Simulation summary

HISS run on As vacancy with added O near the interface of Al2O3 on GaAs(001) terminated by Ga, 1.7 Å into GaAs from interface 1 (cation-terminated top (001) face of GaAs, in contact with Al2O3) (remark: one site in one model; shallow levels aren't counted) finished: stable charge state at the VBM of GaAs = 1 e, stable charge q at the GaAs conduction-band edge Fermi level position = -1 e